First-principles data

Within PBEsol+SOC, WCo₇ in Fm-3m is found to have a density of states N(E) averaged over approximately EF ± 0.2 eV of 1.068 states/eV per atom, a max. atomic spin moment ms of 1.810 Bohr magnetons and a maximum absolute site-resolved orbital moment m_orb of 0.085 Bohr magnetons. Within sX-LDA, AuCuBi₂O₂Se₂ in P-4m2 is found to have a computed band gap Eg of 0.87 eV. Bi2Ta2O7 in Fd-3m was studied in HSE06, where its computed band gap Eg equals 0.00 eV. Within HLE16, SnPtS₃Se in Pm is found to have a directionally averaged hole effective mass (harmonic mean) of 0.807 m₀ and an optical transition energy (median) of 3.286 eV. LaIrSiP in P4/nmm was studied in HSE06, where its computed band gap Eg equals 0.00 eV. LiCdInSe₃ in Cm was studied in MACE-MPA-0 (machine-learned potential), where its minimum optical phonon frequency ω_min at the Γ point (imaginary modes negative) equals 42.75 1/cm. Within PET-MAD-S 1.6 (machine-learned potential), MgLi₂SiS₂Se₂ in Pm (Pm ordered phase, 58% dissimilar pairs) is found to have a ΔEf of -1.24 eV per atom. InSeS in C2/m was studied in LDA, where its directionally averaged hole effective mass (harmonic mean) equals 0.398 m₀, its Voigt–Reuss–Hill shear modulus equals 25.51 GPa, its VRH Young's modulus equals 66.14 GPa and its Voigt-Reuss-Hill Poisson ratio ν_VRH equals 0.296. Within HSE06, Au₃Ag₄Co₂In₃ in P3m1 is found to have a ΔEf of 0.05 eV per atom. Within WC, Sc₄AsTe₄ in I4/m (remark: doubtful: it includes the strain energy of another functional's geometry) is found to have a ΔEf of -1.24 eV per atom. Within r²SCAN+D4, Zn₃Bi₂S₂Cl₈ in C2/m is found to have a ΔEf of -1.09 eV per atom. Within PBEsol, Cu₅Ge in R32 is found to have a ΔEf of -0.03 eV per atom.